{"compound": "amorphous InGaZnO4", "system": "O atom (bonded to 1 In and 3 Zn; 2.59 Å from the defect) at an O vacancy (charge 0; the missing O was bonded to 2 In, 1 Ga and 1 Zn; nearest metals In at 2.1 Å, Zn at 2.2 Å, In at 2.3 Å, Ga at 2.4 Å and Zn at 3.3 Å)", "method": "r2SCAN meta-GGA", "remark": "not checked against measurements; a learned potential made the glass; with the core hole its sign may differ", "initial-state O 1s binding-energy shift (relative to its element's mean in the defect-free film) [eV]": 0.41, "initial-state O 1s binding-energy shift (relative to the same atom without the defect) [eV]": 0.47}